Simulation summary

With r2SCAN, we obtain for CsCl-type rhodium aluminide a ρ_calc of 8.14 g/cc, an energy relative to competing phases of -182 meV/atom and a density of states at the Fermi level of 0.22 per eV per atom. As measured, it has a density of 8.1 g/cm³ (X-ray).

With r²SCAN+rVV10, we obtain for Mg₃AsBr₃ perovskite a ρ_calc of 3.94 g/cc, an energy relative to competing phases of 82 meV/atom and a cohesive energy of the solid of 3.15 eV atom⁻¹.

Calculations on SnP₂Se₆ (space group No. 146) with rev-vdW-DF2 yield a ρ_calc of 4.68 g/cc and an energy relative to competing phases of 6 meV/atom.

With r2SCAN, we obtain for RbAsF₄ (space group No. 15) a ρ_calc of 3.70 g/cc, an energy relative to competing phases of 22 meV/atom and a cohesive energy of the solid of 3.74 eV atom⁻¹.

With r2SCAN, we obtain for CoNi3Be4 (space group Im-3m) a ρ_calc of 6.55 g/cc, an energy relative to competing phases of -7 meV/atom, a cohesive energy of the solid of 4.67 eV atom⁻¹ and a density of states at the Fermi level of 0.14 per eV per atom.

Calculations on NaCaCu2P2 (space group P-3m1) with r2SCAN yield a ρ_calc of 3.77 g/cc, an energy relative to competing phases of 11 meV/atom, a cohesive energy of the solid of 3.65 eV atom⁻¹ and a density of states at the Fermi level of 0.19 per eV per atom.

With r2SCAN, we obtain for Mg₂PtSi (space group No. 194) a ρ_calc of 6.69 g/cc, an energy relative to competing phases of -12 meV/atom, a cohesive energy of the solid of 4.11 eV atom⁻¹ and a density of states at the Fermi level of 0.20 per eV per atom.

Calculations on MgNiO₂ (space group No. 227) with r²SCAN+U yield a ρ_calc of 5.18 g/cc.

Calculations on Pb₂Sn (space group No. 164) with r2SCAN yield a ρ_calc of 9.81 g/cc, an energy relative to competing phases of 90 meV/atom, a cohesive energy of the solid of 2.88 eV atom⁻¹ and a density of states at the Fermi level of 0.50 per eV per atom.

Calculations on CsCdSb (space group No. 194) with r²SCAN+rVV10 yield a ρ_calc of 5.12 g/cc, an energy relative to competing phases of 18 meV/atom and a cohesive energy of the solid of 2.15 eV atom⁻¹.

Calculations on Bi2HgSe2Br4 (space group P21/c) with PBEsol yield a ρ_calc of 6.27 g/cc.

With r2SCAN, we obtain for MgOs₂Si₂ (space group No. 139) a ρ_calc of 9.64 g/cc, a cohesive energy of the solid of 5.78 eV atom⁻¹ and a density of states at the Fermi level of 0.272 per eV per atom.

Calculations on KAs4O6Br (space group P6/mmm) with vdW-DF-cx yield a ρ_calc of 3.99 g/cc and an energy relative to competing phases of -39 meV/atom.

With r²SCAN+rVV10, we obtain for RbPtTl₄Te₂ (space group No. 123) a ρ_calc of 8.67 g/cc, an energy relative to competing phases of 82 meV/atom, a cohesive energy of the solid of 3.05 eV atom⁻¹ and a density of states at the Fermi level of 0.27 per eV per atom.

Calculations on NaCa2N (space group P-3m1) with r2SCAN yield a ρ_calc of 1.80 g/cc, an energy relative to competing phases of 11 meV/atom, a cohesive energy of the solid of 3.17 eV atom⁻¹ and a density of states at the Fermi level of 0.32 per eV per atom.

Calculations on CaPO₃ (space group No. 12) with r2SCAN yield a ρ_calc of 2.99 g/cc and a cohesive energy of the solid of 5.69 eV atom⁻¹.

With r2SCAN, we obtain for TaVH₄ (space group No. 141) a ρ_calc of 9.21 g/cc, an energy relative to competing phases of 20 meV/atom, a cohesive energy of the solid of 3.86 eV atom⁻¹ and a density of states at the Fermi level of 0.30 per eV per atom.

Calculations on BaAuSi (space group P63/mmc) with r²SCAN+rVV10 yield a ρ_calc of 7.50 g/cc, an energy relative to competing phases of 51 meV/atom, a cohesive energy of the solid of 4.27 eV atom⁻¹ and a density of states at the Fermi level of 0.68 per eV per atom.

With PBE, we obtain for BaCeNi2Si2 (space group P-3m1) a ρ_calc of 5.84 g/cc, an energy relative to competing phases of 144 meV/atom, a cohesive energy of the solid of 4.69 eV atom⁻¹ and a density of states at the Fermi level of 1.34 per eV per atom.

With r2SCAN, we obtain for Ti₃SnC₂ (space group No. 164) a ρ_calc of 5.92 g/cc, an energy relative to competing phases of 31 meV/atom, a cohesive energy of the solid of 6.28 eV atom⁻¹ and a density of states at the Fermi level of 0.40 per eV per atom. Measurements on Ti3SnC2 (P63/mmc) find a density of 5.95 g/cm³ (theoretical density from lattice parameters).

Calculations on Li₄MoO₅ (space group No. 2) with r2SCAN yield a ρ_calc of 3.85 g/cc, an energy relative to competing phases of 11 meV/atom and a cohesive energy of the solid of 4.90 eV atom⁻¹.

With r²SCAN+rVV10, we obtain for HeCs₂PdI₆ (space group No. 225) a ρ_calc of 5.02 g/cc, an energy relative to competing phases of 18 meV/atom and a cohesive energy of the solid of 2.30 eV atom⁻¹.

Calculations on Li₆CoF₈ (space group No. 225) with r²SCAN+U yield a ρ_calc of 3.08 g/cc.

Calculations on HfZrSe₂S₄ (space group No. 6) with r²SCAN+D4 yield a ρ_calc of 5.28 g/cc and an energy relative to competing phases of 20 meV/atom.